We ran r2SCAN on BiCoMg14 (P-6m2) and found that its formation energy is 0.05 eV/atom. We ran r2SCAN on Sn2AlCaBa2 (Ibam) and found that its formation energy is -0.61 eV/atom.